We ran r²SCAN+rVV10 on Re2Al [I4/mmm] and found that its energy required to separate the solid into free neutral atoms is 6.87 eV/atom.

We ran r2SCAN meta-GGA on TiB [Pnma] and found that its energy required to separate the solid into free neutral atoms is 6.33 eV/atom. Measurements on it find a cohesive energy of 279 kcal/mol, or 6.05 eV per atom (298 K).

When cyclohexasulfur (S) is calculated with r2SCAN meta-GGA, the energy required to separate the solid into free neutral atoms is 2.88 eV/atom. Measurements on S (Fddd) find a cohesive energy of 2.8896 eV per atom (298 K).

When orthorhombic PbVO3Cl [Pnma] is calculated with r2SCAN meta-GGA, the energy required to separate the solid into free neutral atoms is 4.95 eV/atom.

When Tl2Hg3S4 [C2/c] is calculated with r2SCAN meta-GGA, the energy required to separate the solid into free neutral atoms is 2.23 eV/atom.

When hexagonal PbTaSe2 [P-6m2] is calculated with r²SCAN+rVV10, the energy required to separate the solid into free neutral atoms is 4.98 eV/atom.

We ran RPA on L21 Pd2ZrAl (using the r²SCAN-relaxed structure) and found that its energy required to separate the solid into free neutral atoms is 4.91 eV/atom.

When Co3Al2Si3O12 [Ia-3d] is calculated with r2SCAN meta-GGA, the energy required to separate the solid into free neutral atoms is 5.97 eV/atom.

We ran r²SCAN+rVV10 on NaCl-type LiI and found that its energy required to separate the solid into free neutral atoms is 2.90 eV/atom. In experiments on LiI (Fm-3m), the cohesive energy is 128.5 kcal/mol.

When rhombohedral B6P [R-3m] is calculated with r²SCAN+rVV10, the energy required to separate the solid into free neutral atoms is 6.23 eV/atom.

When cubic AuIn2 [Fm-3m] is calculated with r2SCAN meta-GGA, the energy required to separate the solid into free neutral atoms is 3.05 eV/atom.

We ran r2SCAN meta-GGA on zinc-blende AlP [F-43m] and found that its energy required to separate the solid into free neutral atoms is 4.24 eV/atom. Experiment gives it a cohesive energy of 198 kcal/mol (zincblende).